DFT results

Crystal	Space group	System	Method	Remark	E_form [eV]
SrCaAl₄O₈	Imm2	neutral Al interstitial (Alᵢ), relative to the pure elements, supercell of 42 atoms	DFT-PBEsol	-	3.9
TiHfCN	Pmm2	neutral antisite Hf on the Ti sublattice (Hf_{Ti}) (next to 4 C and 2 N), relative to the pure elements, supercell of 32 atoms	DFT-HSE06	doubtful: it includes the strain energy of another functional's geometry	-0.2
LaInAl	Pnma	neutral vacant Al site (Vac_{Al}), relative to the pure elements, supercell of 24 atoms	r2SCAN+D3(BJ)+SOC	doubtful: it includes the strain energy of another functional's geometry	1.3
langasite-type Ca₃Al₃Si₂TaO₁₄	-	neutral vacant O site (Vac_{O}) (next to 1 Al and 1 Si), relative to the pure elements, supercell of 46 atoms	vdW-DF-cx	doubtful: it includes the strain energy of another functional's geometry	5.8